Calculated properties

Crystal  Symmetry  System  Functional  Remark  Result  expt.
PtNiAlAs  Pmn21  +0.75% biaxial strain in the (001) plane  PBE  -  near-Fermi-level density of states (DOS, window half-width ≈ 0.2 eV) 0.322 states/eV per atom; strain energy per atom 0.929 meV/atom; average in-plane stress (σxx + σyy)/2 (tensile > 0) 1.203 GPa  -
Pb2ZrNbO6  P4/mmm  -  AM05  -  near-Fermi-level density of states (DOS, window half-width ≈ 0.2 eV) 0.355 states/eV per atom  -
hexagonal close-packed Pd  -  -  PBE  -  near-Fermi-level density of states (DOS, window half-width ≈ 0.2 eV) 2.459 states/eV per atom; average electron speed at the Fermi level 2.321 10⁵ m/s; isotropic shear modulus μ (Hill approximation) 37.14 GPa; aggregate Young's modulus Y (VRH) 103.6 GPa; elastic stiffness c11 224.8 GPa; elastic stiffness c12 158.2 GPa  Pd (fcc, Fm-3m): shear modulus = 50 GPa (293 K), Young's modulus = 123 GPa
TiVGe2  Cmmm  -  PW91  -  near-Fermi-level density of states (DOS, window half-width ≈ 0.2 eV) 0.688 states/eV per atom; average electron speed at the Fermi level 3.165 10⁵ m/s  -
SrCaNb2O6  P4/mmm  -  PBE  -  near-Fermi-level density of states (DOS, window half-width ≈ 0.2 eV) 0.257 states/eV per atom  -
ZrTiSe4  I-4m2  +3% uniaxial strain along [100]  GFN1-xTB (tight binding)  -  near-Fermi-level density of states (DOS, window half-width ≈ 0.2 eV) 0.528 states/eV per atom; strain energy per atom 9.499 meV/atom; uniaxial normal stress (compression negative) 4.125 GPa  -
NbMo2CrN4  P2/m  -  PBE  -  near-Fermi-level density of states (DOS, window half-width ≈ 0.2 eV) 0.534 states/eV per atom; spin polarization around the Fermi energy 1.83 %; max. atomic spin moment ms 0.732 μ_B  -
Zr2Ti3N5  R-3m  -1.5% biaxial strain in the (0001) plane  PBEsol  -  near-Fermi-level density of states (DOS, window half-width ≈ 0.2 eV) 0.384 states/eV per atom; strain energy per atom 7.116 meV/atom; average in-plane stress (σxx + σyy)/2 (tensile > 0) -7.311 GPa  -
B4NAsSb2  R3m  -  rev-vdW-DF2  -  near-Fermi-level density of states (DOS, window half-width ≈ 0.2 eV) 0.095 states/eV per atom  -
ordered Sn0.5Ge0.25Si0.25  Pmm2  -1% uniaxial strain along [001]  PBE  doubtful  near-Fermi-level density of states (DOS, window half-width ≈ 0.2 eV) 0.075 states/eV per atom  -
Li2Cd2NAs  R3m  on the lattice of Li2Cd2NP  PBEsol  -  near-Fermi-level density of states (DOS, window half-width ≈ 0.2 eV) 0.094 states/eV per atom  -
Pt3Hg  Pm-3m  -0.8% biaxial strain in the (111) plane  WC  -  near-Fermi-level density of states (DOS, window half-width ≈ 0.2 eV) 1.000 states/eV per atom; average electron speed at the Fermi level 3.816 10⁵ m/s  -
TiCrC2  R-3m  -1.5% biaxial strain in the (11-20) plane  PBEsol  -  near-Fermi-level density of states (DOS, window half-width ≈ 0.2 eV) 0.491 states/eV per atom; average electron speed at the Fermi level 2.892 10⁵ m/s; average in-plane stress (σxx + σyy)/2 (tensile > 0) -10.17 GPa  -
Zr2TaC3  P-3m1  -  PW91  -  near-Fermi-level density of states (DOS, window half-width ≈ 0.2 eV) 0.256 states/eV per atom  -
NiSi  P63/mmc  -  PBE  -  near-Fermi-level density of states (DOS, window half-width ≈ 0.2 eV) 0.447 states/eV per atom; average electron speed at the Fermi level 7.138 10⁵ m/s; energy per atom referenced to the Pnma structure 97.36 meV/atom  -
WReSe3Te  P3m1  -  rev-vdW-DF2  -  near-Fermi-level density of states (DOS, window half-width ≈ 0.2 eV) 0.453 states/eV per atom; isotropic shear modulus μ (Hill approximation) 28.42 GPa; aggregate Young's modulus Y (VRH) 70.21 GPa; elastic stiffness c11 140.9 GPa; elastic stiffness c12 22.85 GPa; elastic stiffness c13 18.21 GPa  -
ordered Hf0.6Ti0.4N  R-3m  -1.6% biaxial strain in the (0001) plane  PBE  -  near-Fermi-level density of states (DOS, window half-width ≈ 0.2 eV) 0.394 states/eV per atom; strain energy per atom 8.655 meV/atom; average in-plane stress (σxx + σyy)/2 (tensile > 0) -7.959 GPa  -
GaAlNAs  P3m1  on the lattice of GaAlNP  PW91  -  near-Fermi-level density of states (DOS, window half-width ≈ 0.2 eV) 0.126 states/eV per atom  -
Fe2Co3Ag3  P4mm  -0.75% uniaxial strain along [001]  LDA  -  near-Fermi-level density of states (DOS, window half-width ≈ 0.2 eV) 0.790 states/eV per atom; max. atomic spin moment ms 2.739 μ_B; strain energy per atom 0.190 meV/atom; uniaxial normal stress (compression negative) -0.579 GPa  -
ScCo3C  Pm-3m  -  PBE  doubtful  near-Fermi-level density of states (DOS, window half-width ≈ 0.2 eV) 0.383 states/eV per atom  -
RhAgCu2  Pmm2  -  PBEsol  -  near-Fermi-level density of states (DOS, window half-width ≈ 0.2 eV) 0.755 states/eV per atom; average electron speed at the Fermi level 3.736 10⁵ m/s  -
ZrWS4  P-6m2  -2% biaxial strain in the (0001) plane  LDA  doubtful: the average over energy may be far from the value at the Fermi level itself, and can even change the other way  near-Fermi-level density of states (DOS, window half-width ≈ 0.2 eV) 0.178 states/eV per atom  -
HfNb3Si4  Pmmm  at 12 GPa  LDA (VWN)  -  near-Fermi-level density of states (DOS, window half-width ≈ 0.2 eV) 0.475 states/eV per atom  -
Zr3Ag3Hg2  Pmm2  at 2 GPa  PBEsol  -  near-Fermi-level density of states (DOS, window half-width ≈ 0.2 eV) 0.615 states/eV per atom  -